DFT results

formula; case; method; remark; orders of magnitude by which uptake on W(110) is faster than on AlN at 150 °C; orders of magnitude by which uptake on W(110) is faster than on AlN at 250 °C; orders of magnitude by which uptake on W(110) is faster than on AlN at 350 °C
bare W(110) surface against an AlN(0001) surface with mixed NH2/NH3 termination, three NH2 for every NH3 on the top Al atoms; "initial uptake of tetrakis(dimethylamido)hafnium after the inhibitor bis(dimethylamino)dimethylsilane (100 Pa; a full layer wherever it stays), precursor pressure of 10 Pa"; transition-state theory on rev-vdW-DF2//r²SCAN+rVV10 (no better than guessing on published processes); "this method missed its lab check on sticking probabilities; first steps on ideal surfaces, not a film's selectivity; this approach missed its lab check on selectivity; uptake on W(110) may be too high"; -10.4; -8.9; -7.9